First-principles data

Within PBEsol, Mg at the Σ11 (113)[1-10] symmetric tilt grain boundary in bcc Mo (one solute atom per 0.99 nm²) (remark: only its sign in r2SCAN was checked against measurements) is found to have a Rice-Wang embrittlement energy per solute atom, signed negative for embrittlers and positive for cohesion enhancers, solute not redistributed after cleavage of -0.60 eV.
Au-doped Σ11 (113)[1-10] symmetric tilt grain boundary in fcc Cu (one solute atom per 0.85 nm²) was studied in r2SCAN (remark: only its sign was checked against measurements), where its effect of solute on work of separation, per solute atom, Rice-Wang (positive = cohesion-enhancing, negative = embrittling), ground-state solute site on either fracture surface equals -0.38 eV and its Δ(2γ_int), solute at its most stable site on either fracture surface equals -0.07 J/m2.
Sb at the (10-12)[1-210] symmetric tilt grain boundary of hcp Ru (one solute atom per 0.69 nm²) was studied in r2SCAN (remark: only its sign was checked against measurements), where its Rice-Wang embrittlement energy per solute atom, signed negative for embrittlers and positive for cohesion enhancers, solute not redistributed after cleavage equals -1.11 eV and its segregation-induced change in ideal work of fracture per unit area, solute staying at its as-cleaved site equals -0.26 J/m2.
Within RPBE, S on a Si site at the Si-terminated NiSi2(111)/N-terminated TiN(111) coincidence interface (one solute atom per 0.88 nm², matched at 7:12 surface cells, rotated by 10.9°, TiN strained by -2.8% and -2.8%) (remark: the same calculation in r2SCAN missed its lab check; an idealized interface, with no sites tried inside the TiN; the fracture surfaces are metastable; the conductor would break within itself first) is found to have a Δ(2γ_int) per solute atom in the Rice-Wang model, solute on the NiSi2 fracture surface (negative = embrittling) of -1.86 eV.
Within r2SCAN, Ru solute at the Σ9(221)[1-10] STGB in fcc Ir (one solute atom per 0.89 nm²) (remark: only its sign was checked against measurements) is found to have an effect of solute on work of separation, per solute atom, Rice-Wang (positive = cohesion-enhancing, negative = embrittling), ground-state solute site on either fracture surface of -0.07 eV and a Δ(2γ_int), solute at its most stable site on either fracture surface of -0.01 J/m2.
Within r2SCAN, Ru segregant at the N-terminated Mo(110)/TiN(111) coincidence interface (one solute atom per 0.98 nm², matched at 14:13 surface cells, rotated by 0.8°, TiN strained by 0.2% and -2.7%) (remark: this method missed its lab check; an idealized interface, with no sites tried inside the TiN; the fracture surfaces are metastable) is found to have a Δ(2γ_int) per solute atom in the Rice-Wang model, solute on the TiN fracture surface (negative = embrittling) of 0.55 eV and a segregation-induced change in W_sep per unit area (solute staying on the TiN fracture surface) of 0.09 J/m2.
interfacial Mg in the Cu(111)/TaN(111) coincidence cell (rocksalt TaN terminated by Ta) (one solute atom per 0.72 nm², matched at 13:9 surface cells, rotated by 13.9°, TaN strained by -2.3% and -2.3%) was studied in RPBE (remark: the same calculation in r2SCAN missed its lab check; an idealized interface, with no sites tried inside the TaN; the partner has distorted; the conductor would break within itself first), where its Δ(2γ_int) per solute atom in the Rice-Wang model, solute on the TaN fracture surface (negative = embrittling) equals -0.16 eV.
Within rev-vdW-DF2, the Rh(111)/double-layer graphene coincidence interface containing Al (one solute atom per 0.81 nm², matched at 13:16 surface cells, rotated by 13.9°, graphene strained by -1.6% and -1.6%) (remark: the same calculation in r2SCAN missed its lab check; an idealized interface, with no sites tried inside the graphene) is found to have a Rice-Wang strengthening energy per solute atom (negative if embrittling) with the solute on the graphene fracture surface of 4.39 eV.
Within PBEsol, aluminum at the coincidence-lattice interface between Ru(0001) and the N-terminated (0001) face of WC-type TaN (one solute atom per 1.01 nm², matched at 16:13 surface cells, rotated by 13.9°, TaN strained by 2.2% and 2.2%) (remark: the same calculation in r2SCAN missed its lab check; an idealized interface, with no sites tried inside the TaN; the fracture surfaces are metastable) is found to have a Rice-Wang embrittlement energy per solute atom, signed negative for embrittlers and positive for cohesion enhancers, solute ending up on the Ru fracture surface of -0.07 eV.
Mo-segregated Cu(111)/Ru(0001) coincidence interface (one solute atom per 0.72 nm², matched at 13:12 surface cells, rotated by 16.1°, Ru strained by -2.7% and -2.7%) was studied in PBEsol (remark: the same calculation in r2SCAN missed its lab check; an idealized interface, with no sites tried inside the Ru; the conductor would break within itself first), where its Rice-Wang embrittlement energy per solute atom, signed negative for embrittlers and positive for cohesion enhancers, solute ending up on the Cu fracture surface equals 1.02 eV.
interstitial N in the coincidence interface of θ-CuAl2(001), terminated by Al, with WC-type TaN(0001), terminated by Ta (one solute atom per 1.08 nm², matched at 3:15 surface cells, rotated by 15°, TaN strained by 0.1% and -3.7%) was studied in r2SCAN (remark: this method missed its lab check; an idealized interface, with no sites tried inside the TaN; the host has moments that may be an artifact; the conductor would break within itself first; the fracture surfaces are metastable), where its Δ(2γ_int) per solute atom in the Rice-Wang model, solute on the TaN fracture surface (negative = embrittling) equals -0.88 eV and its segregation-induced change in W_sep per unit area (solute staying on the TaN fracture surface) equals -0.13 J/m2.
Cl replacing Si at the (114)[1-10] STGB in C11b MoSi2 (one solute atom per 0.81 nm²) was studied in RPBE (remark: not checked against measurements; the fracture surfaces are metastable), where its Rice-Wang embrittlement energy per solute atom, signed negative for embrittlers and positive for cohesion enhancers, solute not redistributed after cleavage equals -3.76 eV.
Within PBEsol, W substituting for Ru at the coincidence interface of RuAl(110) with Ta-terminated WC-type TaN(0001) (one solute atom per 1.51 nm², matched at 6:10 surface cells, rotated by 24.7°, TaN strained by 1.6% and -0.5%) (remark: the same calculation in r2SCAN missed its lab check; an idealized interface, with no sites tried inside the TaN; the conductor would break within itself first) is found to have a Δ(2γ_int) per solute atom in the Rice-Wang model, solute on the TaN fracture surface (negative = embrittling) of 1.18 eV.
Within RPBE, Ti on Cu sites at the coincidence-matched interface of TiN(001) with Al-terminated θ-CuAl2(001) (one solute atom per 0.72 nm², matched at 1:4 surface cells, rotated by 0°, TiN strained by 0.3% and 0.3%) (remark: the same calculation in r2SCAN missed its lab check; an idealized interface, with no sites tried inside the TiN; may depend strongly on the coverage) is found to have a Δ(2γ_int) per solute atom in the Rice-Wang model, solute on the CuAl2 fracture surface (negative = embrittling) of 0.15 eV.
Within RPBE, Ru substituting for Si at the coincidence interface of Si-terminated CoSi2(111) with N-terminated WC-type TaN(0001) (one solute atom per 0.86 nm², matched at 7:12 surface cells, rotated by 10.9°, TaN strained by -2.2% and -2.2%) (remark: the same calculation in r2SCAN missed its lab check; an idealized interface, with no sites tried inside the TaN; a lower structure may exist; the clean interface may be only metastable; the conductor would break within itself first; the fracture surfaces are metastable) is found to have a Δ(2γ_int) per solute atom in the Rice-Wang model, solute on the CoSi2 fracture surface (negative = embrittling) of -0.10 eV.